According to PBE, AlGa3P2As2 (Pm) (+0.8% biaxial strain in the (001) plane) has a d_max from P to its first coordination shell of 2.424 Å and a relative change in the (001) interplanar spacing of -0.401 %.
According to PBE, MoWTaP3 (Cm) (-2% biaxial strain in the (100) plane) has a d_max from P to its first coordination shell of 2.514 Å and a relative change in the (100) interplanar spacing of 1.188 %.